Computed values

Calculations on LiAsF6 in R-3 with derived from diffusion Monte Carlo on cohesion (with LDA's fixed nodes) and from the RPA on formation and cohesion (on r2SCAN's orbitals) yield a RPA underbinding in the cohesive energy of 0.23 eV per atom.
With derived from diffusion Monte Carlo on cohesion (with LDA's fixed nodes) and from the RPA on formation and cohesion (on r2SCAN's orbitals), we obtain for akimotoite (magnesium metasilicate) in R-3 a RPA underbinding in the cohesive energy of 0.25 eV per atom.
Calculations on beryllium diboride (BeB2) in F-43m with derived from diffusion Monte Carlo on cohesion (with LDA's fixed nodes) and from the RPA on formation and cohesion (on r2SCAN's orbitals) yield a RPA underbinding in the cohesive energy of 0.28 eV per atom.
With derived from diffusion Monte Carlo on cohesion (with LDA's fixed nodes) and from the RPA on formation and cohesion (on r2SCAN's orbitals), we obtain for (C6H16O3N2)Cl2·H2O in P1 a RPA underbinding in the cohesive energy of 0.23 eV per atom.